crystal; symmetry; method; hole eff. mass (directional harmonic avg.) [mₑ]
orthorhombic MgCd2Zn3O6; No. 21; PBEsol+D3; 0.361